Calculations on the aqueous cleavage of the In-O bond of [In(OH)3-OSi(OH)3]⁻ (a cluster model of a silicate of In) by H2O2 (keeping its O-O bond) (extra explicit waters: 3, etchant: 1 M, path: new group binds to the metal first) with ωB97M-V/C-PCM//B3LYP-D4 (remark: this method missed its lab check; includes the metal's uptake of water; the metal may hold too few waters; forms with a further bridge, which can be much lower, were left out) yield a Gibbs energy of the product complex relative to the separated reactants (25 °C) of -3.3 kJ/mol. With transition-state theory with Eckart tunneling on PBE0-D3(BJ)//ωB97X-D3(BJ), we obtain for the gas-phase protolysis Rh(cod)Cp + HBr → Rh(cod)Br + CpH (cod: 1,5-cyclooctadiene) (remark: the same calculation in ωB97M-V missed its lab check on rates) a log10 of the rate constant in cm³ molecule⁻¹ s⁻¹ (100 °C, high-pressure limit) of -20.4, a log10 of the rate constant in cm³ molecule⁻¹ s⁻¹ (200 °C, high-pressure limit) of -19.0, a log10 of the rate constant in cm³ molecule⁻¹ s⁻¹ (300 °C, high-pressure limit) of -18.1 and a log10 of the rate constant in cm³ molecule⁻¹ s⁻¹ (400 °C, high-pressure limit) of -17.5. Calculations on Mg diffusion along the Σ7 (321)[-111] symmetric tilt grain boundary in fcc Al with r2SCAN (remark: this method missed its lab check) yield a segregation energy from its most stable site in bulk Al (negative if bound) of -0.39 eV. Calculations on NO adsorbed on Rh(111) precovered with 6.0 Cl per nm² (1.01 nm² cell) with r²SCAN+rVV10//rev-vdW-DF2 (remark: the same calculation in rev-vdW-DF2 missed its lab check on clean surfaces; the slab's lower magnetic state isn't used) yield an adsorption energy (negative if bound) of -2.34 eV and a change in adsorption energy from the clean surface (positive if weaker) of 0.42 eV. Calculations on the reaction W((CH3)3CN)2(N(CH3)2)2(g) + 12 H2O(g) → W(s) + 12 CO(g) + 27 H2(g) + 2 N2(g) with RPBE//rev-vdW-DF2 (remark: this method missed its lab check, putting depositions too far uphill) yield an electronic reaction energy of 23.23 eV, a reaction free energy with each gas at 1 bar (200 °C) of -0.02 eV, a reaction free energy with each gas at 1 bar (300 °C) of -3.64 eV and a reaction free energy with each gas at 1 bar (400 °C) of -7.31 eV. Calculations on [Mg(C4H5O6)(H2O)5]⁺ in aqueous solution (octahedral, singlet, ligand bound by 1 carboxyl O, protonated at alcohol O ×2 and carboxyl O; ligand, in any protonation state: L-tartrate) with B3LYP-D4/C-PCM with no outer waters yield a highest harmonic wavenumber of 3843 cm-1. Calculations on interstitial H near the interface of amorphous La2O3 on amorphous HfO2 (0.7 Å into the amorphous La2O3 from interface 1, bonded to 1 O at charge +1, bonded to 1 Hf + 2 La at charge -1) with r2SCAN (remark: one site in one model; not converged with the cell's size; its depth differs with its charge; the same calculation in HSE06 missed its lab check) yield an effective correlation energy U (charge 0) of -3.26 eV. With PBEsol on rescaled r²SCAN geometries, we obtain for boron in an interstitial position in Al3 Ru2 (space group I4/mmm, no. 139) (in equilibrium with B2H6 and H2 at 1 bar each, compound phases excluded) (remark: not checked against measurements) a log10 of the solubility in B atoms per host atom (100 °C) of -6.0. Calculations on Si on C's site near the interface of nitrided SiO2 on 4H-SiC(11-20) (3.8 Å into the 4H-SiC from interface 2, at a site bonded to 4 Si) with HSE06 (remark: one site in one model; this method missed its lab check) yield a transition level above valence band of 4H-SiC (+1/0) of 0.45 eV, a transition level below conduction band of 4H-SiC (+1/0) of 2.69 eV, a transition level above valence band of amorphous SiO2 (+1/0) of 3.04 eV and a transition level below conduction band of amorphous SiO2 (+1/0) of 4.43 eV. Calculations on an O atom (bonded to 1 Ga and 2 Zn; 2.09 Å from the defect) at interstitial H (charge -1; as a hydroxyl; nearest metals Ga at 2.3 Å, Zn at 2.4 Å, Zn at 2.6 Å, Zn at 2.7 Å and Zn at 3.0 Å) in amorphous Ga-Zn oxide (Ga:Zn = 1:2) with LAK on r²SCAN geometries (remark: such values missed their lab check; a learned potential made the glass; metals trap two of the electrons, and in HSE06 such forms are almost never as stable as charge +1; includes a lasting rearrangement of the glass) yield a quadrupole coupling C_Q of ¹⁷O of -4.25 MHz. Calculations on B on Ge's site next to interstitial O in zinc-blende SiGe (space group F-43m) (an ordered alloy, charge -1, Cs symmetry, local vibrational mode: the 7th highest of 11, mostly of atoms other than the defect's O and B) with r2SCAN yield a harmonic wavenumber of 421 cm-1. With harmonic transition-state theory on RPBE//rev-vdW-DF2, we obtain for the elementary step Rh(CH2CHCH2)(CO)2* → Rh(CH2CHCH)(CO)2* + H* on the I-precovered (7.6 per nm²) Si-terminated RhSi(011) surface of MnP type, axes b < a < c (1.58 nm² surface supercell) (remark: the layer rearranges into a higher form than its reference, and a lower one may exist; only an estimate, as no saddle converged; may be too fast, as any rise to the separated fragments isn't counted) a log10 of the reaction probability per collision from the gas (300 °C, if the layer doesn't block it) of -51.9. With r²SCAN with semicore states, we obtain for the 36 Ga atoms in amorphous In-Ga-Zn oxide (In:Ga:Zn = 2:3:1) (defect-free, quenched sample 8) (remark: such values missed their lab check; a learned potential made the glass) a mean size of the quadrupole coupling C_Q of ⁷¹Ga (over all) of 18.4 MHz, a mean size of the quadrupole coupling C_Q of ⁷¹Ga (over the 20 bonded to 4 O) of 18.4 MHz and a mean size of the quadrupole coupling C_Q of ⁷¹Ga (over the 16 bonded to 5 O) of 18.3 MHz. With DD-PBE0 on HSE06 geometries, we obtain for the complex formed by a chlorine atom occupying a carbon lattice site and a phosphorus atom occupying a carbon lattice site in 4H-SiC (4H polytype, charge -1, spin 1/2, on the hexagonal site of C and the quasi-cubic site of C, about C1 symmetry, nucleus: P with 4 Si at 2.10 to 2.15 Å, part of the defect, 4.85 Å from the atom with the most spin) (remark: probably depends on the cell's size) a net spin on the atom (in its Voronoi cell) of 0.000 electrons. With HSE06, we obtain for the complex formed by a barium atom occupying a hafnium lattice site and hydrogen in an interstitial position in monoclinic HfO2 (space group P2_1/c, no. 14) (M_tot = 0 μ_B at q = +1, M_tot = 1 μ_B at q = 0) (remark: one charge is never the lowest (negative U); such values missed their lab check) an effective phonon energy (charge +1, along the +1/0 configuration coordinate) of 45 meV, a relaxation energy (charge 0, from the geometry of charge +1) of 4.02 eV, a Huang Rhys factor (charge 0, from the geometry of charge +1) of 130 and an effective phonon energy (charge 0, along the +1/0 configuration coordinate) of 29 meV. With HSE06, we obtain for the complex formed by an aluminum atom occupying a silicon lattice site and a titanium atom occupying a hafnium lattice site in Hf1 O4 Si1 (space group I4_1/amd, no. 141) (charge +2, spin 3/2, about C1 symmetry, nucleus: O with 1 Al at 1.81 Å and 2 Hf at 2.20 to 2.37 Å, with the most spin) an isotropic ¹⁷O hyperfine coupling a of -15.7 MHz, an axial ¹⁷O hyperfine coupling b (A∥ = a + 2b) of -42.1 MHz, a quadrupole coupling eQVzz/h of ¹⁷O of -14.6 MHz, a field-gradient asymmetry η of 0.18, a net spin on the atom (in its Voronoi cell) of 0.850 electrons and a net s spin on the atom (in its PAW sphere) of 0.012 electrons. With r2SCAN, we obtain for an O atom (bonded to 1 In and 4 Zn; 3.24 Å from the defect) at an O vacancy with one H 2.4 Å away (charge -1; as H on metal; the missing O was bonded to 1 In and 3 Zn; the metals nearest to the vacant site are In at 1.7 Å, Zn at 1.8 Å, Zn at 2.0 Å, Zn at 2.3 Å and In at 3.3 Å) in amorphous In-Zn mixed oxide with a molar In-to-Zn ratio of 1:3 (remark: not checked against measurements; a learned potential made the glass; it may ionize in a larger cell; metals trap two of the electrons, and in HSE06 such forms are almost never as stable as charge +1; without the cell's charged background, about 0.2 eV higher per unit of positive charge; with the core hole its sign may differ) an initial-state O 1s binding-energy shift (relative to its element's mean in the defect-free film) of 0.17 eV and an initial-state O 1s binding-energy shift (relative to the same atom without the defect) of 0.02 eV. With transition-state theory on ωB97M-V//r²SCAN+rVV10, we obtain for the ligand transfer F* + HI → I* + HF, which hands I to a top Al atom (originally bonded to 4 F and 2 O) on amorphous AlOF (1.39 nm² cell) (remark: r2SCAN+rVV10 missed its lab check on barriers; a higher saddle may lie on the way; a lower path may exist; one site of one small amorphous model; the barrier may be largely the molecule's release from another site; the products lie above the transition state; the starting site has a lower form) a log10 of the rate of crossing the barrier in s⁻¹ (from the gas at 1 Torr, per free site, 150 °C) of -3.5, a log10 of the rate of crossing the barrier in s⁻¹ (from the gas at 1 Torr, per free site, 250 °C) of -2.5, a log10 of the rate of crossing the barrier in s⁻¹ (from the gas at 1 Torr, per free site, 350 °C) of -1.8, a log10 of the rate constant of crossing the barrier in s⁻¹ (from the adsorbed state, 150 °C) of 0.2, a log10 of the rate constant of crossing the barrier in s⁻¹ (from the adsorbed state, 250 °C) of 2.5 and a log10 of the rate constant of crossing the barrier in s⁻¹ (from the adsorbed state, 350 °C) of 4.1. With HSE06, we obtain for Zn_Se in free-standing monolayer 2H-WSe2 (remark: such sites, shapes and spins missed their lab check) a net spin moment (charge +1) of 1 μB, a distance from the Zn atom to its nearest neighbour, W (charge +1) of 2.65 Å, a Bader charge of the Zn atom (charge +1) of 0.37 e, a net spin moment (charge 0) of 2 μB, a distance from the Zn atom to its nearest neighbour, W (charge 0) of 2.63 Å and a Bader charge of the Zn atom (charge 0) of 0.31 e. Calculations on interstitial O near the interface of Hf0.5Zr0.5O2/SiO2 on Si(001) (0.6 Å into the Si from interface 1, the upper (001) face of Si against SiO2, bonded to 2 Si at charge 0, bonded to 2 Si at charge -2) with HSE06 (remark: one site in one model; a metastable level; its rebonding leaves an atom further out short of a bond; not converged with the cell's size; its depth differs with its charge; this method missed its lab check) yield a transition level above valence band of Si (-1/-2) of 0.87 eV, a transition level below conduction band of Si (-1/-2) of 0.25 eV, a transition level above valence band of amorphous SiO2 (-1/-2) of 4.73 eV, a transition level below conduction band of amorphous SiO2 (-1/-2) of 2.74 eV, a transition level above valence band of amorphous Hf0.5Zr0.5O2 (-1/-2) of 3.98 eV and a transition level below conduction band of amorphous Hf0.5Zr0.5O2 (-1/-2) of 1.33 eV. Calculations on an O atom (bonded to 4 In at 2.13 to 2.32 Å) (the lower in coupling of 2 such) in amorphous In-Ga oxide (In:Ga = 2:1) (defect-free, quenched sample 3) with r²SCAN with semicore states (remark: such values missed their lab check; a learned potential made the glass) yield a quadrupole coupling C_Q of ¹⁷O of 2.12 MHz. Calculations on the reaction O-InMe2* + H2O2 → O-InMe(OMe)* + H2O (oxidant's insertion; following O-H* + InMe3 → O-InMe2* + CH4; the grafted In is bonded to one O and one OH of the surface) on OH-terminated α-cristobalite SiO2(101) with 4.9 OH nm⁻² as single silanols (1.63 nm² surface cell) with HSE06-D3(BJ)//r²SCAN+rVV10 with a CCSD(T) cluster correction (remark: not checked against measurements; a higher saddle may lie on the way; other bonds change too; the path ends above the lowest product, and the step's own rise may be far lower) yield an overall barrier (largest rise from any state to a later one, desorption included) of 1.55 eV. With r2SCAN, we obtain for an O atom (neighbours Ga at 1.87 Å (which has 5 O), Zn at 1.95 Å (4 O), In at 2.03 Å (5 O); 2.87 Å from the defect) at interstitial H (charge -1; as H on metal; nearest metals Zn at 1.5 Å, Zn at 1.8 Å, Zn at 1.9 Å, Zn at 2.9 Å and Zn at 3.4 Å) in a-In–Ga–Zn–O with cation ratio In:Ga:Zn = 2:1:3 (remark: not checked against measurements; a learned potential made the glass; usually not the lowest form at this charge; includes a lasting rearrangement of the glass; without the cell's charged background, about 0.2 eV higher per unit of positive charge; with the core hole its sign may differ) an initial-state O 1s binding-energy shift (relative to its element's mean in the defect-free film) of -0.60 eV and an initial-state O 1s binding-energy shift (relative to the same atom without the defect) of -0.73 eV. Calculations on an O atom (bonded to 1 In, 1 Ga and 2 Zn; 2.49 Å from the defect) at interstitial H (charge -1; as H on metal; nearest metals Zn at 1.7 Å, Ga at 1.9 Å, Ga at 2.8 Å, In at 2.8 Å and Zn at 2.9 Å) in amorphous In-Ga-Zn oxide (In:Ga:Zn = 1:3:6) with r2SCAN (remark: not checked against measurements; a learned potential made the glass; usually not the lowest form at this charge; without the cell's charged background, about 0.2 eV higher per unit of positive charge; with the core hole its sign may differ) yield an initial-state O 1s binding-energy shift (relative to its element's mean in the defect-free film) of 0.30 eV and an initial-state O 1s binding-energy shift (relative to the same atom without the defect) of -0.11 eV.